Calculated properties

reaction Al(N(CH3)2)(EtCp)* → Al(EtCp)* + N(CH3)2* on Al/Co-terminated CoAl(110) by RPBE//rev-vdW-DF2 → activation barrier from the adsorbed reactant 0.63 eV
OH- and NH-terminated β-Si3N4(0001) (6.0 OH/nm², 6.0 NH/nm²), reaction BuSH → SBu* + H* (by S-H scission, opening one of the surface's Si-N bonds; BuSH = butanethiol), 1.50 nm² periodic slab, gas held at 10 Pa by transition-state theory on optB88-vdW//r2SCAN+rVV10 (remark: r2SCAN+rVV10 missed its lab check on sticking probabilities; a higher saddle may lie on the way; a lower path may exist; the slab has a lower form; with estimated vibrations) → log10 of the rate constant of the reaction from the adsorbed state in s⁻¹ (250 °C) -11.7
4-atom Rh cluster supported on α-cristobalite SiO2(101) with a single-silanol density of 4.9 nm⁻², no reaction with the surface by DFT-PBEsol (remark: the same calculation in r2SCAN+rVV10 missed its lab check; may include a change of the surface itself; rests on an intact structure that is metastable against reacting with the surface) → energy of the heaped or upright form less the flat-lying form -0.61 eV
gaseous Te(SiMe3)F, name: fluoro(trimethylsilyl)tellurium by binary-encounter-Bethe (BEB) theory on Hartree-Fock orbitals with an ωB97M-V threshold (remark: not checked against measurements) → electron-impact ionization rate coefficient (Maxwellian electrons, kT = 2 eV) 7.5e-16 m³/s, electron-impact ionization rate coefficient (Maxwellian electrons, kT = 3 eV) 4.8e-15 m³/s, electron-impact ionization rate coefficient (Maxwellian electrons, kT = 5 eV) 2.7e-14 m³/s, electron-impact ionization rate coefficient (Maxwellian electrons, kT = 10 eV) 1.3e-13 m³/s
clean TiN(100) surface, Si atom (in ClH2Si; bonded to 2 H and Cl, and to Ti of the surface) of reacted SiH2Cl2 (split into ClH2Si (on Ti) and Cl (on Ti)), coverage 0.86 × 10¹⁴ cm⁻² by r2SCAN ΔSCF on r2SCAN+rVV10 geometries (remark: not checked against measurements; other products may be lower) → core-level Si 2p3/2 binding-energy shift (relative to Si bonded to 2 H and 2 Cl in gaseous SiH2Cl2, after adding the adsorbate-free surface's work function) -5.94 eV, initial-state part of the Si 2p3/2 shift (relative to Si bonded to 2 H and 2 Cl in gaseous SiH2Cl2, after adding the adsorbate-free surface's work function) -3.26 eV, final-state (screening) part of the Si 2p3/2 shift (relative to Si bonded to 2 H and 2 Cl in gaseous SiH2Cl2, after adding the adsorbate-free surface's work function) -2.68 eV
an isolated pair of neutral Li and Si atoms, lowest electronic state found, relative to the separate atoms by scalar-relativistic MP2 (remark: not checked against measurements) → interaction energy (1.2 Å apart) 8.619 eV, interaction energy (1.3 Å apart) 6.283 eV, interaction energy (1.4 Å apart) 4.468 eV, interaction energy (1.5 Å apart) 2.668 eV, interaction energy (1.6 Å apart) 1.283 eV, interaction energy (1.8 Å apart) -0.501 eV
SiH3Me adsorbed on hydroxylated α-Al2O3(0001), with 15.3 bridging OH per nm², intact molecule, surface coverage 0.73 nm^-2 by r2SCAN+rVV10 (remark: not checked against measurements) → adsorption energy (negative if bound) -0.37 eV
Σ5 (110)/(7-10)[001] asymmetric tilt grain boundary in diamond-cubic Si by DFT-r2SCAN → radius of the largest interstitial hole, to the nearest nucleus 2.55 Å
slab model of the orthorhombic Pca21 HfO2 (100) surface (free-standing, 6 cation layers), c-axis polarization, 2 H2O added to each side of the slab, in-plane cell area 25 Å² by HSE06 on r2SCAN+rVV10 geometries (remark: not checked against measurements) → energy relative to the bulk monoclinic (P21/c) phase and free H2O at 0 K 77.6 meV per cation, energy of the crystal that it was cut from relative to the bulk monoclinic (P21/c) phase 72.4 meV per cation
NiSi2 (nickel disilicide) (Fm-3m, no. 225), randomly distributed P_Si substitutional defects, 5.8 defects per 100 lattice sites, i.e. 9% of the Si sublattice, static lattice, directionally averaged by LDA + Kubo-Greenwood on PBEsol geometries (remark: not checked against measurements) → residual resistivity 26.4 μΩ cm, residual resistivity per defect concentration 4.6 μΩ cm per % of sites
H loss from HCN* to give CN* and H* on the Si-terminated (210) facet of TiSi (axis convention b < c < a) by rev-vdW-DF2 → C-H distance in the transition state (breaking bond) 1.67 Å, magnitude of the transition state's imaginary frequency (rigid slab) 877 cm-1, net Bader charge on the adsorbate in the transition state -1.62 e, zero-point correction to the forward barrier -0.16 eV
amorphous indium gallium zinc oxide (In:Ga:Zn = 2:2:1 in atomic ratio) with interstitial hydrogen, charge -1, with H bonded to Ga at 1.75 Å, Zn at 1.85 Å, In at 2.04 Å, and 2.40 Å from the nearest O by DFT-r2SCAN (remark: a learned potential made the glass; this method's wavenumbers just missed their lab check) → highest harmonic wavenumber of H 1342 cm-1, Bader charge of H -0.48 e
bare Mo(110), diethylzinc adsorbed on a full inhibitor layer of (dimethylamino)trimethylsilane (bound by SiMe3(NMe2) → SiC5H14N* + ½ H2; 2.0 per nm²), 1.54 nm² cell, gas at 10 Pa by transition-state theory on rev-vdW-DF2//r2SCAN+rVV10 (remark: not checked against measurements; the adsorbed precursor has a lower state, perhaps behind a barrier; the inhibitors move aside, over an unknown barrier; with estimated vibrations) → log10 of the equilibrium fractional coverage by the intact molecule, ignoring reactions (250 °C) -4.9
gas-phase reaction RhO2 → Rh + O2 by optB88-vdW//PBE0-D3(BJ) (remark: not checked against measurements; spin-orbit coupling is treated only roughly; a ground state's spin is unsure) → reaction enthalpy at 298 K 419.7 kJ/mol
IrO2/o-HfO2/IrO2 stack in short circuit ((001)-oriented Pca2_1 film, O-terminated (100) electrodes), 8 cation planes thick, rutile IrO2 strained to fit the film, abrupt single-domain model, polarization counted from cubic fluorite by r2SCAN+rVV10 (remark: not checked against measurements; the electrode is strained by up to 5.1%; the film became distorted at an interface) → out-of-plane electric field in the film (negative if it opposes the polarization) -10.9 MV/cm
fourth transition state in the aqueous cleavage of the Si-O bond of SiF3-OSi(OH)3 (a cluster model of SiO2) by HF with H3PO4, 3 further explicit waters, etchant at 1 mol/L, its parts already together, associative path; at this point: H transfer by ωB97M-V/SMD//B3LYP-D4 → Si-O Wiberg bond order (bond to the leaving group) 0.36, intrinsic atomic orbital charge on the central Si 1.99 e, intrinsic atomic orbital charge on the leaving O -0.83 e
InGaZnO4 (P2/m), Al on Ga's site next to interstitial O, Ga and Zn ordered in rows, charge +2, C1 symmetry, local vibrational mode: the highest of 5 by DFT-r2SCAN (remark: its lab check passed, but had no case like this) → isotope shift of the harmonic wavenumber (¹⁸O in place of ¹⁶O at the defect's O) -29.6 cm-1, isotope shift of the harmonic wavenumber (¹⁸O in place of ¹⁶O at an O 1.44 Å from the defect's O) -13.4 cm-1
clean RuAl(110) surface, Cl atom (bonded to Sn, and to Ru of the surface; Cl-Sn 2.73 Å, Cl-surface Ru 2.48 Å) of intact adsorbed SnCl4, coverage 1.00 × 10¹⁴ cm⁻² by r2SCAN on r2SCAN+rVV10 geometries (remark: partly dissociated, with a bond stretched by over 18%; at best metastable, as a reacted form is lower) → Bader charge of Cl (ground state) -0.59 e, Bader charge of Cl (with the core hole, counting its charge) -0.04 e, adsorbate's gain of Bader electrons with the core hole (which overstates the charge transfer) 0.61
clean tungsten (110) surface, reaction [C5H7O2]* + Ta(NMe2)5 → NMe2* + [C5H7O2]Ta(NMe2)4* (Ta(NMe2)5 = pentakis(dimethylamido)tantalum) at a full inhibitor layer of acetylacetone (enol) (bound by Hacac → C5H7O2* + ½ H2; 2.7 per nm²), in-plane cell area 1.48 nm² by rev-vdW-DF2//r2SCAN+rVV10 (remark: not checked against measurements; from a constrained structure, not a true saddle) → transition-state energy (relative to the separated reactants) 4.91 eV, activation barrier (from the adsorbed state) 5.57 eV
[Ru(NH2OH)2(H2O)4]3+ in water, octahedral, doublet, ligand bound by 1 O on N and 1 amine N, protonated at O on N and amine N; ligand, in any protonation state: hydroxylamine by ωB97M-V/SMD//B3LYP-D4 with no outer waters → Wiberg bond order from Ru to the ligand's O on N 0.68, Wiberg bond order from Ru to the ligand's amine N 0.48, lowest Wiberg bond order from Ru to water 0.31, highest Wiberg bond order from Ru to water 0.34
Ti_6 on clean TiC(100) by r2SCAN+rVV10 (remark: this method missed its lab check; reactions weren't searched for, so a lower one may exist) → energy of a form that breaks surface bonds, relative to the lowest intact form -0.31 eV
amorphous In-Ga-O with In:Ga = 3:1, O atom (of a hydroxyl; neighbours Ga at 1.93 Å (which has 4 O), In at 2.23 Å (6 O); H at 0.980 Å; 0.98 Å from the defect) at interstitial H (charge +1; as a hydroxyl; nearest metals Ga at 2.5 Å, In at 2.7 Å, Ga at 2.9 Å, Ga at 3.2 Å and In at 3.2 Å), broadening of 1 eV, energy axis shifted so the ZnO peak matches experiment by LAK with a full core hole on r2SCAN geometries (remark: such values missed their lab check; a learned potential made the glass) → onset of the O K-edge absorption (where the cross-section reaches 0.25 Mb) 533.87 eV, centroid of the O K-edge absorption (over 528 to 548 eV) 539.17 eV, peak energy of the O K-edge absorption (the only peak) 536.4 eV
amorphous SiBCN with 8% H (modelled as Si28B24N54C8H10), reaction Si-N + H2 → Si-H + H-N of one molecule with one Si-N bond, at one 1.97 Å bond picked for a low transition state, with the attacked Si bonded to 4 N, and the leaving N to 1 B and 3 Si at angles of 82°, 106° and 126° to the bond, at the transition state by r2SCAN+rVV10 (remark: the glass is a bond-switching model) → Bader charge of the attacked Si 3.01 e, Bader charge of the leaving N -2.26 e, Bader charge of the molecule's attacking H -0.12 e, Bader charge of the transferred H 0.08 e
cubic gallium(III) arsenide, interstitial Pt atom (Pt_i) by DFT-HSE06 (remark: a lower state may be missing; spin-orbit coupling matters here, and is left out; a charge may not be stable; less sure for a partly filled d or f shell; this method missed its lab check) → transition level above valence band (+2/+1) 0.01 eV, transition level below conduction band (+2/+1) 1.34 eV, transition level above valence band (+1/0) 0.15 eV, transition level below conduction band (+1/0) 1.21 eV